r²SCAN run on AuCuSn₂ (11-20) (R-3), 11.0 Å slab finished: work function φ = 4.46 eV
r2SCAN+SOC run on WCuAl (0001) (P3₁12), 8.5 Å slab finished: work function φ = 4.54 eV
r²SCAN run on Ba3AuAg3, (100) film, about 11 Å thick (on the ordered crystal's own axes), with Cd for the outermost Ag finished: work function φ = 2.43 eV
r2SCAN+rVV10 run on TaNbMoMn (110) (P4mm), 13.2 Å slab (remark: doubtful: the cells may be in different spin or electronic states, so their differences needn't come from the stated change) finished: work function φ = 4.63 eV
PBEsol+SOC run on rock-salt uranium antimonide (001), 18.3 Å slab finished: work function φ = 4.10 eV
r²SCAN run on Hf₂CSi (11-20) (P6₃/mmc), 6.5 Å slab finished: work function φ = 3.31 eV
r²SCAN run on ordered Hf₀.₂₅Zr₀.₂₅Ti₀.₅Se₂, Br atom occupying a Se lattice site (next to 2 Ti and 1 Zr) in a sheet, 1 out of 32 finished: work function φ = 5.28 eV
PBEsol run on NdCoGe₂ (001) (Cmcm), 4.1 Å slab finished: work function φ = 3.64 eV
N12 run on Ni₂CuIn₂ (10-10) (P-3m1), 14.3 Å slab finished: work function φ = 3.98 eV
optPBE-vdW run on NbMo (111) (Fd-3m), 11.1 Å slab finished: work function φ = 4.11 eV
BEEF-vdW run on ordered CoIn₀.₂Al₀.₈ (110) (P4/mmm), 6.0 Å slab finished: work function φ = 4.89 eV
r2SCAN+rVV10 run on NiCu2Al (I-4m2), (100) surface, 7.2 Å film finished: work function φ = 4.65 eV
r²SCAN run on CaFeSn3 (I4mm), (100) surface, 7.1 Å film (remark: doubtful: the cells may differ in a second way, such as a distortion that only some of them made, so their differences needn't come from the stated change) finished: work function φ = 3.98 eV
r²SCAN run on NiAgIn₂ (010) (Imm2), 4.3 Å slab (remark: doubtful: the cells may differ in a second way, such as a distortion that only some of them made, so their differences needn't come from the stated change) finished: work function φ = 4.06 eV
r2SCAN+D3(BJ) run on rutile iridium dioxide (101), 5.2 Å slab finished: work function φ = 5.35 eV
PBEsol run on CoNi₂B (110) (Cmcm), 12.9 Å slab finished: work function φ = 4.87 eV